DFT results

1. AgPd2V(110) surface (space group P4/mmm), 5.9-Å-thick slab: HSE06 hybrid DFT density of states within about 0.2 eV of the Fermi level 0.671 states/eV per atom